DFT results

According to optPBE-vdW, Ti3Co3Cu4 (space group P3m1) has a net magnetic moment of 0.45 μB per atom.
At the OFR2 level, ZnFeMnW (space group F-43m) shows a net magnetic moment of 0.22 μB per atom.
At the HSE12s level, CuZnBa4F12 (space group C2/m) shows a net magnetic moment of 0.06 μB per atom.
At the LDA level, CoMn2Si (space group F-43m) shows a net magnetic moment of 0.74 μB per atom.